DFT results

RPBE predicts that Cu on Ni's site next to a vacancy of Ni in Ni (Fm-3m) (in the lowest form on its migration path) has a solute local moment of 0.0 Bohr magnetons and a total magnetization change on defect formation of -1.6 Bohr magnetons.